First-principles data

HSE06@PBE predicts that AlAsIn2P2 [P3m1, trigonal] has a calculated bandgap of 1.51 eV.